Simulation summary

Within r2SCAN+rVV10, fluorine-modified α-MoO3(010) (0.8 O/nm² of the bare surface replaced, each by 2 F) (simulation cell with a 1.29 nm² cross-section parallel to the surface) (remark: the slab may be too thin) is found to have a number of broken back bonds in the cell of 0.0.
Within r2SCAN+rVV10, initially bare wurtzite ZnO (10-10) (0.7 nm⁻² O → S) (simulation cell with a 1.34 nm² cross-section parallel to the surface) is found to have a number of broken back bonds in the cell of 0.0.
Within r2SCAN+rVV10, the Ag(111) surface carrying 4.6 adsorbed chlorine atoms per nm², with no termination before adsorption (simulation cell with a 0.86 nm² cross-section parallel to the surface) is found to have a number of broken back bonds in the cell of 0.0.
Within r2SCAN+rVV10, initially bare CoSi2(111), ending in a Si-Co-Si trilayer, after adsorbing 16.4 H per nm² (simulation cell with a 1.10 nm² cross-section parallel to the surface) is found to have a number of broken back bonds in the cell of 0.0.
GaN(0001) with every outermost Ga singly capped (OH:H2O = 3:1), following OH → Br ligand exchange at 2.9 nm⁻² (simulation cell with a 1.05 nm² cross-section parallel to the surface) was studied in r2SCAN+rVV10 (remark: a rebuilt layer, which a real surface needn't reach; the polar slab has an unscreened field; the starting surface has a lower form), where its number of broken back bonds in the cell equals 3.
Within r2SCAN+rVV10, the Cu(100) surface carrying 3.9 adsorbed chlorine atoms per nm², with no termination before adsorption (simulation cell with a 1.01 nm² cross-section parallel to the surface) is found to have a number of broken back bonds in the cell of 0.0.
Si(111)-H surface (one H on each top Si atom) at an adsorbed HCl coverage of 1.7 per nm² (simulation cell with a 1.15 nm² cross-section parallel to the surface) was studied in r2SCAN+rVV10 (remark: a rebuilt layer, which a real surface needn't reach), where its number of broken back bonds in the cell equals 2.
Within r2SCAN+rVV10, hydroxylated anatase TiO2(001) (4.7 nm⁻² terminal OH) with 1.6 nm⁻² adsorbed HF (simulation cell with a 1.28 nm² cross-section parallel to the surface) (remark: a rebuilt layer, which a real surface needn't reach) is found to have a number of broken back bonds in the cell of 1.
restructured a-SiO2 with OH groups after adsorption of 1.4 HF molecules per nm² (simulation cell with a 1.45 nm² cross-section parallel to the surface) was studied in r2SCAN+rVV10 (remark: a rebuilt layer, which a real surface needn't reach; one patch of a glass that a learned potential made), where its number of broken back bonds in the cell equals 1.
Within r2SCAN+rVV10, the Al(110) surface carrying 4.4 adsorbed nitrogen atoms per nm², with no termination before adsorption (simulation cell with a 0.90 nm² cross-section parallel to the surface) (remark: a rebuilt layer, which a real surface needn't reach) is found to have a number of broken back bonds in the cell of 6.
initially bare RuAl(110), after adsorbing 1.0 O per nm² (1.00 nm² cell) was studied in r2SCAN+rVV10 (remark: r2SCAN+rVV10's magnetism here may be an artefact), where its number of broken back bonds in the cell equals 0.0.
initially bare Pd(110), after adsorbing 14.0 Cl per nm² (0.86 nm² cell) was studied in r2SCAN+rVV10 (remark: a rebuilt layer, which a real surface needn't reach; its electronic state is in doubt; r2SCAN+rVV10's magnetism here may be an artefact), where its number of broken back bonds in the cell equals 26.
Within r2SCAN+rVV10, AlN(10-10), with one F on each top Al and one H on each top N, after adsorbing 8.6 HF per nm² (simulation cell with a 0.93 nm² cross-section parallel to the surface) (remark: a rebuilt layer, which a real surface needn't reach) is found to have a number of broken back bonds in the cell of 8.
a MoS2 monolayer with an O adatom density of 2.9 nm⁻² (simulation cell with a 1.40 nm² cross-section parallel to the surface) was studied in r2SCAN+rVV10 (remark: this coverage is unstable against its neighbours, or a lower structure was missed), where its number of broken back bonds in the cell equals 0.0.
Within r2SCAN+rVV10, Ru(0001), with a quarter layer of O in hcp hollows (2×2), after adsorbing 11.9 Cl per nm² (1.01 nm² cell) (remark: a rebuilt layer, which a real surface needn't reach) is found to have a number of broken back bonds in the cell of 15.
initially bare (-111)-oriented monoclinic HfO2 with 1.5 × 10¹⁴ S atoms/cm² incorporated in place of O (simulation cell with a 1.31 nm² cross-section parallel to the surface) was studied in r2SCAN+rVV10, where its number of broken back bonds in the cell equals 0.0.
Within r2SCAN+rVV10, initially clean NiSi(010) (Pnma setting, b the shortest axis) after adsorption of 14.2 Br/nm² (simulation cell with a 1.13 nm² cross-section parallel to the surface) (remark: a rebuilt layer, which a real surface needn't reach; the starting surface has a lower form) is found to have a number of broken back bonds in the cell of 22.
Within r2SCAN+rVV10, a rearranged form of amorphous Ta2O5 with OH, after adsorbing 1.6 HF per nm² (1.27 nm² cell) (remark: one patch of a glass that a learned potential made) is found to have a number of broken back bonds in the cell of 0.0.
Within r2SCAN+rVV10, the Ni(110) surface carrying 23.6 adsorbed hydrogen atoms per nm², with no termination before adsorption (simulation cell with a 0.68 nm² cross-section parallel to the surface) (remark: its electronic state is in doubt) is found to have a number of broken back bonds in the cell of 0.0.
Within r2SCAN+rVV10, Si0.5Ge0.5(100)-(2×1) with one H per dimer atom, after substituting Br for 4.9 H per nm² (simulation cell with a 1.23 nm² cross-section parallel to the surface) (remark: one random arrangement of the alloy) is found to have a number of broken back bonds in the cell of 0.0.
Within r2SCAN+rVV10, a rearranged form of amorphous Si3N4 with F and NH, after replacing 3.4 N per nm² by 3 F each (1.16 nm² cell) (remark: a rebuilt layer, which a real surface needn't reach; one patch of a glass that a learned potential made) is found to have a number of broken back bonds in the cell of 5.
Within r2SCAN+rVV10, the Mo(110) surface carrying 14.3 adsorbed bromine atoms per nm², with no termination before adsorption (simulation cell with a 0.84 nm² cross-section parallel to the surface) (remark: a rebuilt layer, which a real surface needn't reach) is found to have a number of broken back bonds in the cell of 6.
amorphous Al2O3 with F (rearranged, 1.8 HF adsorbed per nm²) (simulation cell with a 1.11 nm² cross-section parallel to the surface) was studied in r2SCAN+rVV10 (remark: a rebuilt layer, which a real surface needn't reach; one patch of a glass that a learned potential made), where its number of broken back bonds in the cell equals 2.
the W(110) surface carrying 14.2 adsorbed chlorine atoms per nm², with no termination before adsorption (simulation cell with a 0.85 nm² cross-section parallel to the surface) was studied in r2SCAN+rVV10 (remark: a rebuilt layer, which a real surface needn't reach), where its number of broken back bonds in the cell equals 6.
hydroxylated h-La2O3(0001) (rearranged, surface OH) after OH → F substitution at 10.0 nm⁻² (simulation cell with a 1.20 nm² cross-section parallel to the surface) was studied in r2SCAN+rVV10 (remark: a rebuilt layer, which a real surface needn't reach), where its number of broken back bonds in the cell equals 1.
a rearranged form of bare β-Ga2O3(010), after replacing 5.1 O per nm² by S (1.37 nm² cell) was studied in r2SCAN+rVV10, where its number of broken back bonds in the cell equals 0.0.
Within r2SCAN+rVV10, restructured a-InGaZnO4 with OH groups after adsorption of 5.2 HCl molecules per nm² (simulation cell with a 1.16 nm² cross-section parallel to the surface) (remark: a rebuilt layer, which a real surface needn't reach; one patch of a glass that a learned potential made) is found to have a number of broken back bonds in the cell of 6.
the initially bare (110) surface of RuO2 after replacing 0.9 O per nm² with 2 Cl each (simulation cell with a 1.18 nm² cross-section parallel to the surface) was studied in r2SCAN+rVV10, where its number of broken back bonds in the cell equals 0.0.
Within r2SCAN+rVV10, Cl-covered InP(110) at a coverage of 8.2 Cl atoms/nm², starting from the clean surface (simulation cell with a 1.47 nm² cross-section parallel to the surface) (remark: a rebuilt layer, which a real surface needn't reach) is found to have a number of broken back bonds in the cell of 3.
Within r2SCAN+rVV10, initially bare rutile SnO2(110), after adsorbing 3.1 HCl per nm² (1.29 nm² cell) (remark: sensitive to the slab's thickness) is found to have a number of broken back bonds in the cell of 0.0.
Br-adsorbed Ge(100) (θ = 6.3 Br/nm², clean starting surface: p(2×2), buckled dimers) (simulation cell with a 1.28 nm² cross-section parallel to the surface) was studied in r2SCAN+rVV10, where its number of broken back bonds in the cell equals 0.0.
Within r2SCAN+rVV10, initially bare TiN(100), after replacing 2.8 N per nm² by 3 F each (0.71 nm² cell) (remark: a rebuilt layer, which a real surface needn't reach) is found to have a number of broken back bonds in the cell of 3.